DFT results

r2SCAN gives RbK2PtO2 [Pnnm] a hole effective mass along the b axis of 9.0 mₑ, an effective hole mass parallel to a of 11 mₑ and a mh* along c of 11 mₑ. r2SCAN gives triclinic AgPbAsO₄ [P1̄, triclinic] a hole effective mass mh* at 6° from the b* axis of 2.0 mₑ, a hole effective mass at 6 degrees from the crystallographic a direction of 2.5 mₑ and an effective mass of holes at 4° to the ab-plane normal of 11 mₑ. r2SCAN gives hexagonal RaGa(BO₃)F₂ [P6₃/m, hexagonal] an ab-plane hole mass of 2.6 mₑ. r²SCAN+rVV10 gives rhombohedral cesium strontium chloride Cs₆SrCl₈ [R3̄, rhombohedral] an ab-plane hole mass of 9.8 mₑ and a mh* along c of 33 mₑ. r²SCAN+U+rVV10 gives monoclinic thallium manganese iron chloride Tl₂MnFeCl₆ [C2/m, monoclinic] a mh* (16° from a*) of 2.9 mₑ, a hole effective mass along the b axis of 7.8 mₑ and a hole mass 16° off the c-axis of 14 mₑ. r²SCAN+U gives MgCo2Mn2O8 [Imm2] a mh* along c of 2.5 mₑ, an effective hole mass parallel to a of 2.9 mₑ and a hole effective mass along the b axis of 6.6 mₑ. r²SCAN+rVV10 predicts that BeSe2O5 [P-1] has a hole mass along an axis tilted 3° from [110] of 1.2 mₑ and a hole mass along an axis tilted 8° from [11̄1̄] of 14 mₑ. r2SCAN gives monoclinic strontium hafnium tin oxide Sr₂HfSnO₆ [P2₁/c, monoclinic] an effective mass of holes at 10° to the ab-plane normal of 3.0 mₑ, a hole effective mass at 10 degrees from the crystallographic a direction of 3.1 mₑ and a hole effective mass along the b axis of 3.2 mₑ. r²SCAN+U predicts that orthorhombic bismuth iron oxide Bi₃FeO₆ [Cmc2₁, orthorhombic] has a hole effective mass along the b axis of 1.8 mₑ, an effective hole mass parallel to a of 2.0 mₑ and a mh* along c of 2.0 mₑ. r2SCAN predicts that orthorhombic cesium lead copper fluoride CsPbCuF₆ [Imma, orthorhombic] has a hole effective mass along the b axis of 0.88 mₑ, a mh* along c of 5.5 mₑ and an effective hole mass parallel to a of 6.5 mₑ. r²SCAN+rVV10 gives monoclinic C₁₁H₉N₃O₂S [P2₁, monoclinic] a hole mass along an axis tilted 32° from [101̄] of 1.5 mₑ, a hole mass along an axis tilted 19° from [101] of 5.1 mₑ and a hole effective mass along the b axis of 23 mₑ. r²SCAN+rVV10 predicts that tetragonal cesium magnesium bromide Cs₃MgBr₅ [I4/mcm, tetragonal] has an ab-plane hole mass of 3.2 mₑ and a mh* along c of 14 mₑ.